Computed values

Formula	Space group	Case	Theory	Result
PoCl	C2/m	-	rVV10	G_VRH 10.80 GPa; Hill-averaged Young's modulus 27.23 GPa; Poisson's ratio νH in the Hill approximation 0.261
cesium strontium fluoride CsSr₂F₅	I4/mmm	-	rev-vdW-DF2	heat of formation -3.6 eV/atom
ordered Ge₀.₂₅Si₀.₇₅	Pmmn	biaxial ε∥ = -1.5%, (001) plane	DFT-r2SCAN	distance from germanium to the furthest atom in its first coordination sphere 2.389 Å; lattice strain perpendicular to the (001) planes 1.087 %
Ga2PAs	P3m1	+2.25% shear strain between [11-20] and [1-100]	DFT-r2SCAN	energy relative to the unstrained structure 1.800 meV per atom; shear stress 1.193 GPa